Computed values

gold at the coincidence-lattice interface of ruthenium (0001) with the titanium-terminated (111) face of TiN (1 solute per 1.01 nm², 16:13 surface unit cell match, twist angle 13.9°, TiN strain 0.3% and 0.3%) was studied in RPBE (remark: the same calculation in r2SCAN missed its lab check; an idealized interface, with no sites tried inside the TiN; the conductor would break within itself first), where its Rice-Wang strengthening energy per solute atom (positive = strengthening, negative = embrittling), solute remaining on the Ru surface equals -0.70 eV. Within rev-vdW-DF2, MoO2I adsorbed on Mo(110) already carrying 8.9 C adatoms per square nanometre (slab area 1.12 × 10⁻¹⁴ cm² per cell) (remark: the surface itself rearranges; the layer rearranges into a higher form than its reference, and a lower one may exist; the layer has a lower arrangement that the search missed; may include a further rebuilding of the surface) is found to have a net Bader charge of the adsorbate of -1.55 e and a ΔΦ_ads of -0.35 eV. SiH3 adsorbed on Si-terminated CoSi2(111) precovered with 2.7 Me-amd per nm² (1.49 nm² cell, Me-amd: N,N'-dimethylacetamidinate) was studied in rev-vdW-DF2 (remark: this method missed its lab check on clean surfaces; the layer has a lower arrangement that the search missed), where its formation energy relative to SiH4(g) and H2(g) equals -1.09 eV. Within harmonic transition-state theory on RPBE//rev-vdW-DF2, the reaction Al(MeCp)I* → AlI* + (MeCp)* on Al-terminated D023-ZrAl3(110) is found to have a log10 k_fwd (s⁻¹) at 200 °C of 7.9, a log10 k_fwd (s⁻¹) at 300 °C of 8.6, a log10 k_fwd (s⁻¹) at 400 °C of 9.2 and a base-10 logarithm of the per-site reverse rate constant in s⁻¹ at 300 °C and unit coverages of 8.7. Within rev-vdW-DF2//r²SCAN+rVV10, the reaction O-H* + [Cu(iPr-amd)]2 → O-Cu2(iPr-amd)* + HiPr-amd (first ligand exchange; iPr-amd = N,N'-diisopropylacetamidinato) on α-cristobalite SiO2(101) surface with 4.9 single silanol groups/nm² (simulation box cross-sectional area: 1.63 nm2) (remark: r2SCAN+rVV10 missed its lab check on barriers) is found to have an energy barrier relative to the adsorbed reactants of 0.45 eV, a transition-state energy relative to the separated reactants of -1.09 eV, a ΔE‡_rev (adsorbed products → TS) of 0.04 eV and an overall Ea (max. rise from any state to a later state, incl. desorption) of 1.69 eV. The etch step (*Ge)(*GeF)(*Si)SiF → the surface without it + SiF2(g) (SiF2 leaving, with its neighbour's F; once the site has reacted with 1 F2) on Si0.5Ge0.5(100)-p(2×2) buckled-dimer surface, no adsorbates (simulation box with 1.22 nm² in-plane area) was studied in RPBE//r²SCAN+rVV10 (remark: r2SCAN+rVV10 missed its lab check on barriers; for the first to leave a perfect terrace; it's only for a move to another site; one random arrangement of the alloy; the saddle may be that of another motion), where its activation barrier equals 2.35 eV, its reverse activation barrier measured from an intermediate state equals 0.88 eV and its overall Ea (max. rise from any state to a later one, incl. desorption) equals 2.35 eV. Within r²SCAN molecular dynamics, a primary knock-on gallium atom in gallium phosphide (GaP) [F-43m, No. 216] (PKA bonded to 4 P, 144-atom supercell, 0 K, recoil along [0.34 0.92 -1], 49° from the direction to a bonded neighbor, impact parameter 1.0 Å relative to the Ga atom 3.7 Å ahead) (remark: not checked against measurements) is found to have a threshold displacement energy for any permanent damage of 11.4 eV and a TDE for Frenkel pair production (PKA or any other atom) of 11.4 eV. Within ωB97X-D3(BJ), the transition state of the gas-phase protolysis RuCp2 + CH3C(O)OH → Ru(CH3C(O)O)Cp + CpH (along the singlet reaction coordinate) is found to have a d(Ru–C) of the breaking bond of 2.19 Å, a bond order (Mayer) of the Ru–C bond undergoing cleavage of 2.12, a d(H–O) of the breaking bond of 1.80 Å, a bond order (Mayer) of the H–O bond undergoing cleavage of 0.08, an interatomic distance R(Ru-O) of the incipient bond of 2.91 Å and a Mayer bond order of the forming Ru-O bond of 0.15. Within DFT-PBEsol, the band of the symmetric C-H stretch of CH3 bonded to Si (3 modes per cell) at the reacting site after the step O-H* + SiMe3(NMe2) → O-SiMe3* + HNMe2 on hydroxylated hexagonal La2O3(0001) surface with 10.0 OH/nm² (computational cell 1.2 nm² in area) (remark: not checked against measurements; one of several forms of this termination; the product may have lower forms) is found to have an IIR per cell (E ⊥ surface) of 2.1 km/mol. Mo on Al's site near the interface of amorphous Al2O3 on amorphous InGa3Zn2O8 (0.0 Å into the amorphous InGa3Zn2O8 from interface 1, at a site bonded to 5 O) was studied in HISS (remark: one site in one model), where its +3/+2 trap level above the valence band edge of amorphous InGa3Zn2O8 equals 1.45 eV and its +2/+1 trap level above the valence band edge of amorphous InGa3Zn2O8 equals 2.74 eV. BeCu [Pm-3m, No. 221] ((110)[1-11] shear loading, all other σij = 0) was studied in DFT (r2SCAN), where its volume strain εV under 1.4% applied shear strain equals 0.0 %, its volume strain εV under 3.5% applied shear strain equals 0.0 %, its volume strain εV under 7% applied shear strain equals 0.2 %, its volume strain εV under 10.5% applied shear strain equals 0.3 %, its volume strain εV under 12.2% applied shear strain equals 0.5 % and its volume strain εV under 14% applied shear strain equals 0.6 %. Within HSE06 on r²SCAN geometries, an O atom (bonded to 2 Ga and 1 Zn; 3.91 Å from the defect) at interstitial H (charge -1; as H on metal; nearest metals Ga at 1.6 Å, Zn at 1.8 Å, Ga at 3.1 Å, In at 3.2 Å and Ga at 3.3 Å) in non-crystalline In–Ga–Zn oxide with [In]:[Ga]:[Zn] = 1:3:2 (remark: such values missed their lab check; a learned potential made the glass; usually not the lowest form at this charge) is found to have a ¹⁷O quadrupolar coupling constant C_Q of 6.14 MHz. wurtzite ZnS with Ca on 4.17% of the cation sites (stress-free, one quasi-random Zn46Ca2S48 cell, uniform polarization reversal through the layered hexagonal structure) was studied in DFT (LDA) (remark: the same calculation in r2SCAN+rVV10 missed its lab check; real films switch at far lower fields), where its intrinsic coercive field for forward switching, from the steepest slope of the energy path equals 36.8 MV/cm and its intrinsic coercive field from max. dE/dP along the path, backward switching equals 36.4 MV/cm. CH3CH(CH3)OH(a) → CH3CH(CH2)OH(a) + H(a) on Ir(111) precovered with 1.9 hexafluoroacetylacetonato ligands/nm² (1.61 nm² cell, hfac: hexafluoroacetylacetonate) was studied in harmonic transition-state theory on optB88-vdW//rev-vdW-DF2 (remark: the same calculation in rev-vdW-DF2 missed its lab check on clean surfaces' barriers; may be too fast, as any rise to the separated fragments isn't counted), where its log10 k_fwd (s⁻¹) at 200 °C equals 6.0, its log10 k_fwd (s⁻¹) at 300 °C equals 7.2 and its log10 k_fwd (s⁻¹) at 400 °C equals 8.0. Within HSE06 on r²SCAN+rVV10 geometries, rock salt ZnO with Li on 16.7% of the cation sites and Y on 16.7% of the cation sites (stress-free, one quasi-random Zn32Li8Y8O48 cell) (remark: this method missed its lab check) is found to have a calculated bandgap (counting any defect levels) of 3.57 eV. Within optB88-vdW//rev-vdW-DF2, the reaction CH3CH2I* → C2H5* + I* on Ru(0001) precovered with 1.3 hfac per nm² (1.59 nm² cell, hfac: hexafluoroacetylacetonate) (remark: the same calculation in rev-vdW-DF2 missed its lab check on clean surfaces' barriers; the clean surface's cell may differ in width; further bonds break past the saddle) is found to have a ΔETS relative to the clean surface (gas-phase reference for both) of -0.26 eV. Within hybrid DFT (HSE06), the Ti_Cd defect in zinc-blende cadmium telluride (ground-state configuration in each charge state) (remark: not checked against measurements) is found to have a diagonal component of the isotropic elastic dipole tensor, P11 = P22 = P33 (charge state 0, positive for lattice expansion) of -0.3 eV. gaseous AlMe(hfac) (name: (hexafluoroacetylacetonato)(methyl)aluminium) was studied in G0W0@ωB97X-D3(BJ)//ωB97X-D3(BJ) (remark: not checked against measurements), where its binding energy of occupied level 13, counted from the highest, with levels of like energy grouped equals 15.2 eV, its binding energy of occupied level 14, counted from the highest, with levels of like energy grouped equals 15.2 eV, its binding energy of occupied level 15, counted from the highest, with levels of like energy grouped equals 15.5 eV, its binding energy of occupied level 16, counted from the highest, with levels of like energy grouped equals 15.6 eV, its binding energy of occupied level 17, counted from the highest, with levels of like energy grouped equals 15.9 eV and its binding energy of occupied level 18, counted from the highest, with levels of like energy grouped equals 16.6 eV. Within binary-encounter-Bethe (BEB) theory on G0W0 levels//ωB97X-D3(BJ), gaseous ZrH2Cl (name: chlorodihydridozirconium) (remark: not checked against measurements; a structure keeps a stray imaginary mode) is found to have a total electron impact ionisation cross-section at 8 eV of 0.00674 Å², a total electron impact ionisation cross-section at 10 eV of 0.249 Å², a total electron impact ionisation cross-section at 12 eV of 0.774 Å², a total electron impact ionisation cross-section at 15 eV of 2.53 Å², a total electron impact ionisation cross-section at 20 eV of 5.04 Å² and a total electron impact ionisation cross-section at 30 eV of 7.81 Å². Within PBEsol on r²SCAN+rVV10 geometries, an M-phase (P21/c) ZrO2 (-111) film with 6 layers of metal ions and vacuum on both sides (dopants in the second cation layer: 1 Si for Zr in a bare 2×1 cell of 89 Å²) (remark: not checked against measurements) is found to have a solution energy with α-cristobalite consumed and monoclinic ZrO2 released of 1.925 eV per Si and a doping-induced shift of the dopant-side vacuum level relative to the far-side vacuum level of -0.06 eV. Within DFT (r2SCAN), a Zn atom (with a share of the trapped electrons; neighbours O at 1.92 and 1.94 Å; nearest metal Zn at 2.39 Å; 1.74 Å from the defect) at an O vacancy with one H 3.9 Å away (charge -1; as H on metal; the missing O was bonded to 1 In and 3 Zn; the metals nearest to the vacant site are Zn at 1.5 Å, Zn at 1.7 Å, Zn at 1.8 Å, Zn at 2.6 Å and Zn at 2.9 Å) in indium zinc oxide (amorphous, 1 In per 3 Zn) (remark: a learned potential made the glass; metals trap two of the electrons, and in HSE06 such forms are almost never as stable as charge +1) is found to have a change in s-orbital occupation in the atomic sphere relative to the same atom in the defect-free structure of 0.18. Within PBEsol (partly with r²SCAN force constants) + T-matrix and Boltzmann transport, the Fe_C defect in 4H-silicon carbide (4H, quasi-cubic C site (k), defect charge +1, 1 unpaired electron, Fe relaxed away from the site, vacancy–interstitial-like, phonon–free-carrier scattering neglected, defect density 1e20 cm⁻³) (remark: the same calculation in r2SCAN missed its lab check on dopants that give free carriers; leaves out scattering by the defect's spin or reorientation; from a small supercell, whose images affect the defect strongly) is found to have an average inverse relaxation time for phonon-defect scattering at 2 THz (mass term only) of 0.22 ns⁻¹, an average inverse relaxation time for phonon-defect scattering at 3 THz (mass term only) of 1.4 ns⁻¹, an average inverse relaxation time for phonon-defect scattering at 4 THz (mass term only) of 5.9 ns⁻¹, an average inverse relaxation time for phonon-defect scattering at 6 THz (mass term only) of 82 ns⁻¹, an average inverse relaxation time for phonon-defect scattering at 8 THz (mass term only) of 93 ns⁻¹ and an average inverse relaxation time for phonon-defect scattering at 12 THz (mass term only) of 47 ns⁻¹. Within r²SCAN+rVV10, the etch step *InF4 + HCl(g) → *InF4-Cl + H (on 1 F) (HCl splitting its H-Cl bond) on fluorinated Ia-3 In2O3(111) carrying 10.1 F per square nanometre (simulation box with 1.78 nm² in-plane area) (remark: not checked against measurements; the surface has many forms, and lower ones may exist) is found to have a pre-reaction adsorption energy (negative = favorable) of -0.45 eV. Within DFT (r2SCAN), Ca-substituted polar orthorhombic Hf0.75Zr0.25O2 with Ca on 6.25% of cation sites and 3.12% of the O sites vacant to compensate it (zero stress, one Hf23Zr7Ca2O62 special quasirandom structure (SQS)) (remark: not checked against measurements) is found to have a one third of the trace of the optical dielectric tensor of 4.65.